Calculated properties

crystal	symmetry	case	theory	remark	result
SrGaP (strontium gallium phosphide)	Pnma	(001) surface, 8.7 Å slab	HSE06	doubtful: the k-mesh, or the interpolation on it, may be too coarse	workfunction 3.54 eV
Al2 As2 Ga1 P1(001)	Immm	22.7 Å slab	r2SCAN	-	workfunction 4.75 eV
ordered Hf₃In₀.₅Al₀.₅	P4/mmm	lead substituting for aluminum, substitution level 1/4	HSE06	-	density of electronic states g(E) within roughly 0.4 eV on either side of the Fermi level 0.695 states/eV per atom
V₅Mo₂ intermetallic	-	(100) surface slab, ~9 Å slab cut parallel to {332} of the cubic parent structure, with Ta occupying the outermost V sites	r2SCAN	-	workfunction 3.57 eV
Cs₂RbScF₆ (cesium rubidium scandium fluoride)	Fm3̄m	-	WC	doubtful: it includes the strain energy of another functional's geometry	E_mix (ref. Cs₃ScF₆ and Rb₃ScF₆, both Fm3̄m) -31.98 meV per atom
KNi2Sb2P2	Immm	(100) surface, 15.7 Å film	PBEsol	-	workfunction 3.93 eV
Cd4 S4 Se1 Sn1	R3m	neutral vacancy on the cadmium sublattice (site 1 of 4), 30-site supercell	r2SCAN	-	density of electronic states g(E) within roughly 0.4 eV on either side of the Fermi level 0.148 states/eV per atom
CaCu2Si	R-3m	(10-10) surface, 5.9 Å film	r2SCAN	-	workfunction 3.76 eV